{"formula": "a-InGaZnO4", "case": "O atom (bonded to 2 Ga and 1 Zn; to 1 In, 2 Ga and 2 Zn without the defect; 2.70 Å from the defect) at an O vacancy (charge +2; the missing O was bonded to 2 In and 1 Ga; nearest metals Ga at 2.4 Å, In at 2.5 Å, In at 2.5 Å, Ga at 3.0 Å and Zn at 3.1 Å)", "xc": "r2SCAN", "remark": "such values missed their lab check; a learned potential made the glass", "quadrupole coupling C_Q of ¹⁷O [MHz]": -3.30, "field-gradient asymmetry η": 0.58}